Calculated properties

When the strontium tin oxide Sr<sub>3</sub>Sn<sub>2</sub>O<sub>7</sub> [Cmmm] is calculated with r2SCAN, the effective mass of electrons is 0.30 m_e.
When the scandium yttrium nitride Sc<sub>5</sub>YN<sub>6</sub> [Pmmm] is calculated with TASK (remark: doubtful), the effective mass of electrons is 0.27 m_e.
We ran r2SCAN+rVV10 on Ba₂Zn₄AlGaIn₂ [Amm2] and found that its electronic DOS in a window of about ±0.2 eV centered on the Fermi energy is 0.376 states/eV per atom.
We ran r2SCAN on Cu₂SnGaP₄ [I-4] and found that its electronic DOS in a window of about ±0.2 eV centered on the Fermi energy is 0.459 states/eV per atom.
We ran r2SCAN on the Ti-Nb-Ni compound TiNbNi [I4mm] and found that its electronic DOS in a window of about ±0.2 eV centered on the Fermi energy is 0.721 states/eV per atom, its mean Fermi speed is 3.296 10⁵ m/s, its directionally averaged bare plasma frequency is 4.022 eV, its ω<sub>p</sub> (basal plane) is 4.076 eV, its intraband plasma energy for polarisation parallel to the c axis is 3.911 eV and its product of resistivity and electron mean free path, averaged over directions is 12.51 10⁻¹⁶ Ω m².
When Cd<sub>2</sub>GeTe<sub>4</sub> [I-4] is calculated with HSEsol, the theoretical min. direct gap is 1.278 eV, the directionally averaged hole effective mass (harmonic mean) is 0.224 m_e, the Voigt–Reuss–Hill shear modulus is 16.94 GPa, the polycrystalline Young's modulus (Hill) is 43.07 GPa, the elastic modulus C<sub>11</sub> is 50.16 GPa and the elastic modulus C<sub>12</sub> is 30.54 GPa.
When the cesium rubidium indium bromide CsRbInBr<sub>5</sub> [Pmmm] is calculated with r2SCAN, the effective mass of electrons is 0.51 m_e.
We ran PET-OMAD-S (machine-learned potential) on LuSi2NbO8 [I-4m2] (remark: without LO-TO splitting) and found that its maximum zone-center phonon frequency (no LO-TO splitting) is 1021 cm-1.
When the rhodium aluminum sulfide RhAl<sub>3</sub>S<sub>6</sub> [R-3] (+0.8% uniaxial strain along [0001]) is calculated with r2SCAN, the avg. transverse strain ε<sub>T</sub> is -0.173 %.
When the calcium magnesium selenide CaMg<sub>3</sub>Se<sub>4</sub> [Cm] is calculated with MACE-MPA-0 (machine-learned potential) (remark: doubtful: the cell and its end members may not have kept one structure), the excess enthalpy over a mechanical mixture of P63mc MgSe and P63mc CaSe is 53.69 meV per atom.
We ran HSE06 on the strontium ruthenium phosphide SrRuP [P4/nmm] and found that its electronic DOS in a window of about ±0.4 eV centered on the Fermi energy is 0.398 states/eV per atom.
When AlBP2 [P-4m2] (-1% uniaxial strain along [110]) is calculated with r2SCAN+D3(BJ), the average volume per atom is 15.6 Å^3/atom.